Task: estimate the HSE06 result for tetragonal RhCo$_{2}$Sn intermetallic [P4/mmm].
Answer: cell volume per atom 14.4 Å³ per atom

Task: estimate the PBEsol result for monoclinic lanthanum disilicate [C2/m] (in the unit cell of La$_{2}$Ti$_{2}$O$_{7}$).
Answer: total (electronic + ionic) dielectric constant 16.6